the gas-phase dissociation Ir(dmae)2⁺ → Ir(dmae) + dmae⁺ (rearranged), dmae: 2-dimethylaminoethoxo / ωB97M-V//ωB97X-D3(BJ) (remark: not checked against measurements) / 0 K dissociation energy: 4.89 eV
hydroxylated bixbyite In<sub>2</sub>O<sub>3</sub>(111) (3.4 bridging OH/nm²) after adsorption of 3.4 HCl/nm², reaction HCl(g) → HCl(surface, split or whole), in-plane supercell area: 1.78 nm2 / r2SCAN+rVV10 (remark: not checked against measurements; a rebuilt layer, which a real surface needn't reach) / coverage-averaged reaction energy, 0 → this coverage: -1.75 eV / mean reaction energy between 2.3 nm⁻² and this coverage: -1.38 eV
Re substituting for Mo at the Σ9 (114)[1-10] symmetric tilt grain boundary in bcc Mo, GB doped with 1 Re per 0.21 nm², tension along z (GB normal) at 0 K, ε<sub>xx</sub> = ε<sub>yy</sub> = 0, 36-site bicrystal, min. width 4.5 Å, inter-GB distance 14 Å, ε<sub>zz</sub> referred to the undoped bicrystal length, σ<sub>zz</sub> > 0 for tension / PBEsol (remark: not fully relaxed) / axial stress at an applied strain of 15%: 22.0 GPa
gaseous ScOF, name: fluorooxoscandium / ωB97M-V//ωB97X-D3(BJ) / energy change on structural relaxation of the cation after vertical ionization: -0.70 eV / anion energy change on optimisation from the neutral molecule's geometry: -0.07 eV
gaseous Ga(NEt2)3, name: tris(diethylamido)gallium / B2GP-PLYP-D3(BJ)//ωB97X-D3(BJ) (remark: not checked against measurements) / adiabatic ionisation energy: 6.90 eV / adiabatic electron affinity (EA_a): -0.05 eV / VDE (anion): 1.03 eV
gaseous IrF3(OH), name: trifluoro(hydroxo)iridium / B2GP-PLYP-D3(BJ)//ωB97X-D3(BJ) (remark: not checked against measurements; includes a large, rough spin-orbit shift) / vertical ionization energy: 11.82 eV
wurtzite CoO(0001) with 5.7 bridging OH per nm² (a model of cobalt's native oxide), reaction Mo(NMe2)4 → Mo(NMe2)3* + NMe2* (with further changes of bonds; Mo(NMe2)4 = tetrakis(dimethylamido)molybdenum), 1.40 nm² cell, gas at 10 Pa / transition-state theory on rev-vdW-DF2//r2SCAN+rVV10 (remark: this method missed its lab check on sticking probabilities; an electron probably moves on adsorption; includes a rearrangement of the surface; its electronic state is in doubt; other bonds change too; the product can fall back, so it assumes a further step that takes 1 s; this method nearly closes the oxide's gap; with estimated vibrations) / log10(r<sub>net</sub> / s⁻¹) per site at 150 °C, competing reactions neglected: 4.2 / log10(r<sub>net</sub> / s⁻¹) per site at 250 °C, competing reactions neglected: 4.1 / log10(r<sub>net</sub> / s⁻¹) per site at 350 °C, competing reactions neglected: 3.0 / log10(r<sub>net</sub> / s⁻¹) per site at 450 °C, competing reactions neglected: 0.2
corundum (aluminum(III) oxide), F–H defect pair (F<sub>O</sub>–H<sub>i</sub>), charge -1, spin 1/2, about C1 symmetry, nucleus: O with 4 Al at 1.84 to 2.13 Å, 2.13 Å from the atom with the most spin / r2SCAN on HSE06 geometries (remark: this charge is never the stable one) / ¹⁷O C<sub>Q</sub>: 2.43 MHz / local spin population from Voronoi analysis: 0.055 electrons
potassium adatom on a free-standing trigonal-prismatic (2H) MoS<sub>2</sub> monolayer / HSE06 (remark: depends on the cell's size; not checked against measurements) / E<sub>form</sub> (neutral, bcc K reference): -0.80 eV
transition state of the gas-phase protolysis CoCp2 + CH3OH → Co(CH3O)Cp + CpH, quartet path / ωB97X-D3(BJ) / Co-C distance (breaking bond): 2.40 Å / Co-C Mayer bond order (breaking bond): 0.69 / H-O distance (breaking bond): 1.35 Å / H-O Mayer bond order (breaking bond): 0.28 / Co···O separation in the nascent bond: 1.90 Å / Mayer bond order of the incipient Co···O bond: 0.58
gas-phase formation of HfClF<sub>3</sub> and HF from HfF<sub>4</sub> and HCl by protonolysis / transition-state theory with Eckart tunneling on ωB97M-V//ωB97X-D3(BJ) (remark: this method missed its lab check on rates) / log10(k<sub>∞</sub>/cm³ molecule⁻¹ s⁻¹) at 100 °C: -14.5 / log10(k<sub>∞</sub>/cm³ molecule⁻¹ s⁻¹) at 200 °C: -14.1 / log10(k<sub>∞</sub>/cm³ molecule⁻¹ s⁻¹) at 300 °C: -13.8 / log10(k<sub>∞</sub>/cm³ molecule⁻¹ s⁻¹) at 400 °C: -13.6
hydroxylated m-ZrO<sub>2</sub>(-111) slab carrying 4.5 bridging OH per nm², reaction O-H* + HfCl4 → O-HfCl3* + HCl at a full inhibitor layer of butylphosphonic acid (bound by BuPO3H2 + OH* → PC4H10O3* + H2O; 4.5 per nm²), lateral cell area 1.33 nm², under 10 Pa of gas / transition-state theory on r2SCAN+rVV10 (remark: not checked against measurements; from a constrained structure, not a true saddle; the reference layer relaxed to a lower form; with estimated vibrations) / lg(A/s⁻¹) for the forward reaction of the adsorbed reactant, T = 250 °C: 13.1 / log10 of the surface reaction rate constant relative to the adsorbed state, k in s⁻¹, T = 250 °C: -33.0
all-amorphous Al<sub>2</sub>O<sub>3</sub>-on-InGaZnO<sub>4</sub> stack, mean line of the regular In atoms inside the amorphous InGaZnO4 in a stack / r2SCAN ΔSCF on HSE06 geometries (remark: one small model of the interface) / solid-minus-gas difference in indium 3d binding energy, taken from the top of the valence band of amorphous InGaZnO<sub>4</sub> for the solid and from the vacuum level for InCl<sub>3</sub> gas: -10.32 eV
CH₃C(CH₂)NC(CH₃)NCCH₃* → CH₃CNC(CH₃)NC(CH₂)CH₂* + H* step on the Ni-terminated δ-Ni₂Si(100) slab (axes b < a < c) / r2SCAN+rVV10//rev-vdW-DF2 (remark: not checked against measurements) / reaction energy at infinite separation of the adsorbed species: 0.35 eV
OH adlayer on the Si-terminated RhSi(011) surface (MnP-type structure, axes b < a < c), periodic surface cell of 1.58 square nanometres / rev-vdW-DF2 (remark: the surface itself rearranges; at best metastable in rev-vdW-DF2; lies above a mixture of thinner and denser layers in rev-vdW-DF2) / work function of the adsorbate-covered surface at 13.3 per nm²: 5.11 eV / Δq<sub>Bader</sub> per adsorbate (mean, negative for electron gain) at 13.3 nm⁻²: -0.73 e
amorphous In-Ga-Zn-O (In:Ga:Zn = 4:2:3), O atom (bonded to 2 In and 1 Ga; to 1 In, 1 Ga and 1 Zn without the defect; 3.16 Å from the defect) at an O vacancy (charge 0; the missing O was bonded to 1 In, 1 Ga and 1 Zn; nearest metals In at 1.4 Å, Zn at 1.9 Å, Zn at 2.7 Å, Ga at 3.1 Å and In at 3.4 Å) / LAK on r2SCAN geometries (remark: such values missed their lab check; a learned potential made the glass) / electric quadrupole coupling constant C_Q of the O-17 nucleus: 5.00 MHz